DFT results

With r2SCAN+rVV10, we obtain for Pb(SeH)Br in C2/m an electron mass (at 4° from [10−1]) of 0.37 m_e, an electron mass (along b) of 0.42 m_e and an electron mass (at 19° from [101]) of 3.0 m_e.
Calculations on hexagonal Zr$_{10}$In$_{3}$Bi$_{3}$ in P$\bar{6}$2m with r2SCAN yield a quadrupole coupling size (Bi) of 242 MHz and a highest NQR line (Bi) of 37.8 MHz.
Calculations on Na2MoReO6 in P21/c with r2SCAN+U shifted to the HSE06 gap yield a computed onset above band gap of 0.16 eV, an onset of direct absorption at 10 per μm of 0.69 eV, a direct absorption at 589 nm of 30 per μm and an efficiency of an ideal solar cell 0.5 μm thick by direct absorption of 12.7 %.
Calculations on monoclinic FrGa(SeO$_{4}$)$_{2}$ in C2/m with r2SCAN yield a mean Bader basin volume (Fr) of 40.9 Å³, a mean Bader basin volume (Ga) of 6.8 Å³, a mean Bader basin volume (Se) of 8.3 Å³ and a mean Bader basin volume (O) of 15.8 Å³.
With r2SCAN+rVV10, we obtain for rhombohedral Na$_{4}$Ce$_{3}$PaTe$_{8}$ in R$\bar{3}$m a volume of 33.3 Å³ per atom.
Calculations on monoclinic CoGe$_{13}$Si$_{17}$P in Pm with r2SCAN yield a formation energy of 0.04 eV per atom.
Calculations on monoclinic silicon tetrabromide (SiBr$_{4}$) in P2$_{1}$/c with r2SCAN+rVV10 yield a gap slope with pressure of -13.7 meV/GPa, a computed gap slope with log volume of 0.11 eV, a computed least direct gap slope with log volume of 0.06 eV and a hydrostatic bulk modulus of 8.0 GPa.
Calculations on Sr2Pt3Si5 in Ibam with r2SCAN yield a volume of 18.1 Å³ per atom.
Calculations on orthorhombic Pt$_{3}$Au$_{5}$ in Cmmm with r2SCAN yield a reflectance (450 nm) of 55 %, a reflectance (550 nm) of 59 %, a reflectance (633 nm) of 63 % and a reflectance (650 nm) of 64 %.
Calculations on tetragonal MgPd$_{5}$Si in P4/mmm with r2SCAN yield an interband ε2 (0.5 eV) of 57, an interband ε2 (0.75 eV) of 32, an interband ε2 (1 eV) of 21, an interband ε2 (1.25 eV) of 19, an interband ε2 (1.5 eV) of 19 and an interband ε2 (2 eV) of 21.
Calculations on Bi3O4Cl in C2/c with r2SCAN yield an elastic constant (C11) of 62.0 GPa, an elastic constant (C12) of 28.0 GPa, an elastic constant (C13) of 20.1 GPa, an elastic constant (C22) of 81.8 GPa, an elastic constant (C23) of 18.8 GPa and an elastic constant (C33) of 85.5 GPa.
Calculations on orthorhombic RhIrPt$_{2}$ in Pmm2 with r2SCAN yield a states at Fermi level with spin-orbit coupling of 1.27 per eV per atom and a cohesive energy with spin-orbit coupling of 5.48 eV/atom.